First-principles data

At the ωB97M-V/SMD//B3LYP-D4 level, the aqueous cleavage of the Si-O bond of Si(OSiH3)2F-OSiH3 (a cluster model of SiO2) by water (helped by H3PO4) (3 further explicit waters, etchant at 1 mol/L, associative path) (remark: this method missed its lab check) shows an overall free-energy barrier ΔG‡ (25 °C, largest climb from the reactants or any earlier minimum) of 67.0 kJ mol⁻¹, a common logarithm of the transition-state theory (TST) rate per bond per second in 1 molar etchant at 25 °C of 1.0 and a log k_2 (Eyring, per bond, k_2 in M⁻¹ s⁻¹, 25 °C, infinite dilution) of 1.0. At the ωB97M-V/SMD//B3LYP-D4 level, the aqueous cleavage of the Si-N bond of Si(CH3)(OH)2-NHSiH3 (a cluster model of SiCN) by water (3 further explicit waters, in pure water, associative path) (remark: this method missed its lab check; ωB97M-V's Si-N barriers are far below those from measured etch rates) shows an overall free-energy barrier ΔG‡ (25 °C, largest climb from the reactants or any earlier minimum) of 99.3 kJ mol⁻¹ and a log10 of the pseudo-first-order Eyring rate constant per bond in s⁻¹ at 25 °C in pure water of -4.6. At the PBE0-D3(BJ)/SMD//B3LYP-D4 level, the aqueous cleavage of the Si-O bond of SiH(OH)2-OSiH3 (a cluster model of hydrogen silsesquioxane) by HF with H3O⁺ (3 further explicit waters, etchant at 1 mol/L, its parts already together, an alternative to the lowest path found, associative path) (remark: this method missed its lab check) shows an overall free-energy barrier ΔG‡ (25 °C, largest climb from the reactants or any earlier minimum) of 65.4 kJ mol⁻¹. At the ωB97M-V/C-PCM//B3LYP-D4 level, the aqueous cleavage of the Si-N bond of Si(NH2)3-N(SiH3)2 (a cluster model of silicon nitride) by F⁻ with NH4⁺ (3 further explicit waters, etchant at 1 mol/L, its parts already together, an alternative to the lowest path found, associative path) (remark: this method missed its lab check; ωB97M-V's Si-N barriers are far below those from measured etch rates) shows an overall free-energy barrier ΔG‡ (25 °C, largest climb from the reactants or any earlier minimum) of 89.0 kJ mol⁻¹. According to r²SCAN-D4/SMD//B3LYP-D4, the In-As bond-breaking step in wet etching of InAs (modeled by the InCl2(H2O)-AsH2 cluster) by liquid water (3 further explicit waters, in pure water, hydrolysis) (remark: this method missed its lab check; the metal has fewer neighbors than in many solids, so may react far more easily than its film; the metal may hold too few waters; ωB97M-V's barriers on metals are below measured ones) has an overall free-energy barrier ΔG‡ (25 °C, largest climb from the reactants or any earlier minimum) of 73.1 kJ mol⁻¹ and a log10 of the pseudo-first-order Eyring rate constant per bond in s⁻¹ at 25 °C in pure water of 0.0. According to PBE0-D3(BJ)/SMD//B3LYP-D4, the aqueous cleavage of the Ti-N bond of Ti(OH)3-NHTi(OH)3 (a cluster model of the oxidised surface of a nitride of Ti) by oxalic acid (3 further explicit waters, etchant at 1 mol/L, a path on which the metal first binds the new group) (remark: this method missed its lab check; rough, as its top isn't a saddle; the metal has fewer neighbors than in many solids, so may react far more easily than its film; the metal may hold too few waters; ωB97M-V's barriers on metals are below measured ones; forms with a further bridge, which can be much lower, were left out) has an overall free-energy barrier ΔG‡ (25 °C, largest climb from the reactants or any earlier minimum) of 62.1 kJ mol⁻¹ and a common logarithm of the transition-state theory (TST) rate per bond per second in 1 molar etchant at 25 °C of 1.9. According to ωB97M-V/SMD//B3LYP-D4, the aqueous cleavage of the Si-O bond of Si(OH)3-OAl(OH)2(H2O) (a cluster model of a silicate of Al) by water (3 further explicit waters, in pure water, an alternative to the lowest path found, associative path) (remark: this method missed its lab check; the metal has fewer neighbors than in many solids, so may react far more easily than its film; the metal may hold too few waters; forms with a further bridge, which can be much lower, were left out) has an overall free-energy barrier ΔG‡ (25 °C, largest climb from the reactants or any earlier minimum) of 85.9 kJ mol⁻¹. According to PBE0-D3(BJ)/SMD//B3LYP-D4, the aqueous cleavage of the Ge-O bond of Ge(OH)3-OSiH3 (a cluster model of SiGe's oxide) by H2O2 (keeping its O-O bond) (3 further explicit waters, etchant at 1 mol/L, an alternative to the lowest path found, associative path) (remark: this method missed its lab check) has an overall free-energy barrier ΔG‡ (25 °C, largest climb from the reactants or any earlier minimum) of 69.5 kJ mol⁻¹. At the ωB97M-V/C-PCM//B3LYP-D4 level, the reaction of HF with Si(OH)3–OGe(OH)3 (model compound for oxidized SiGe) that cleaves the Si–O linkage in aqueous solution (3 further explicit waters, etchant at 1 mol/L, associative path) (remark: this method missed its lab check) shows an overall free-energy barrier ΔG‡ (25 °C, largest climb from the reactants or any earlier minimum) of 52.5 kJ mol⁻¹ and a common logarithm of the transition-state theory (TST) rate per bond per second in 1 molar etchant at 25 °C of 3.6. At the ωB97M-V/SMD//B3LYP-D4 level, the reaction of HBr with Sn(OH)3–OSn(OH)3 (model compound for SnO2) that cleaves the Sn–O linkage in aqueous solution (3 further explicit waters, etchant at 1 mol/L, its parts already together, a path on which the metal first binds the new group) (remark: this method missed its lab check; the metal has fewer neighbors than in many solids, so may react far more easily than its film; the metal may hold too few waters; ωB97M-V's barriers on metals are below measured ones; forms with a further bridge, which can be much lower, were left out) shows an overall free-energy barrier ΔG‡ (25 °C, largest climb from the reactants or any earlier minimum) of 49.0 kJ mol⁻¹ and a lg(k/s⁻¹) per bond from Eyring theory at 25 °C and c(preassociated etchant) = 1 mol/L of 4.2. According to PBE0-D3(BJ)/SMD//B3LYP-D4, the aqueous cleavage of the Al-O bond of Al(OH)2(H2O)-OSi(OH)3 (a cluster model of a silicate of Al) by HF2⁻ with NH4⁺ (3 further explicit waters, etchant at 1 mol/L, its parts already together, a path on which the metal first binds the new group) (remark: this method missed its lab check; the metal has fewer neighbors than in many solids, so may react far more easily than its film; the metal may hold too few waters; ωB97M-V's barriers on metals are below measured ones; forms with a further bridge, which can be much lower, were left out) has an overall free-energy barrier ΔG‡ (25 °C, largest climb from the reactants or any earlier minimum) of 60.1 kJ mol⁻¹ and a lg(k/s⁻¹) per bond from Eyring theory at 25 °C and c(preassociated etchant) = 1 mol/L of 2.3. According to PBE0-D3(BJ)/SMD//B3LYP-D4, the aqueous cleavage of the Ge-Si bond of Ge(SiH3)F2-SiH3 (a cluster model of SiGe) by water (3 further explicit waters, in pure water, an alternative to the lowest path found, associative path) (remark: this method missed its lab check; ωB97M-V's barriers for Ge and SiGe are far above those from measured etch rates) has an overall free-energy barrier ΔG‡ (25 °C, largest climb from the reactants or any earlier minimum) of 156.2 kJ mol⁻¹.